compound	space group	system	lab value	theory	remark	CBM effective mass [m₀]
C₂N₂Se₃	Pnma	-	-	DFT (LDA)	-	0.65
H₂Ca₂O₃	P-3m1	uniaxial strain ∥ [11-20]: -0.8%	-	r2SCAN+rVV10	-	0.52
ordered ZnSe₀.₁₂₅S₀.₃₇₅Te₀.₅	C2	-	-	DFT-HSE06	-	0.15
Cs₂CaSnO₄	P-1	atomic ordering with P-1 symmetry	-	DFT-r2SCAN	-	0.38
SnH₃Br	Cmc2₁	-	-	r2SCAN-L	-	0.51
Ruddlesden-Popper Sr2SnO4	I4/mmm	at 3 GPa	-	AM05	-	0.36
C₃H₅NSe₂	P-1	using the C₃H₅NS₂ cell parameters	-	r2SCAN+D3(BJ)	doubtful	3.09
C₂₀H₈N₂S₄	P2₁	external pressure of 6 GPa	-	rVV10	-	5.41
BaTiO₃	Amm2	+1.5% shear, axes [010] and [100]	BaTiO3 (P4mm): electron mass = 6.5 m_e (n-type)	DFT-r2SCAN	-	0.83
Ba2CdN2	I4/mmm	+1% uniaxial strain along [110]	-	GLLB-SC	doubtful	0.66
C₄H₄GaI₃N₂	P-1	-	-	r2SCAN+D3(BJ)	-	5.01
Ba₂SeH₂	I4/mmm	uniaxial strain ∥ [100]: -0.8%	-	DFT-PBEsol	-	0.45